Computed values

Within HSE06, InSbO3 [R-3] is found to have a computed single-layer band gap of 4.50 eV.
Pb2CdO2I2 [C2/m, monoclinic] was studied in r2SCAN+rVV10, where its computed single-layer band gap equals 2.96 eV and its computed E_g (monolayer, with SOC) equals 2.59 eV.